First-principles data

4H-silicon carbide, substitutional gallium on the silicon site adjacent to substitutional gallium on the silicon site, 4H, charge -1, S = 1/2, two hexagonal Si sites, approx. Cs symmetry
functional: HSE06 hybrid DFT
summed spin population Σρ(C): 0.91 electrons
summed spin population Σρ(Ga): 0.06 electrons
summed spin population Σρ(Si): 0.03 electrons